Calculated properties

Cs2LiAl3F12 (space group R-3m)
functional: r²SCAN
square root of the per-axis mean-square displacement (MSD) of Cs at 0 K: 0.049 angstrom
square root of the per-axis mean-square displacement (MSD) of Li at 0 K: 0.091 angstrom
square root of the per-axis mean-square displacement (MSD) of Al at 0 K: 0.045 angstrom
square root of the per-axis mean-square displacement (MSD) of F at 0 K: 0.063 angstrom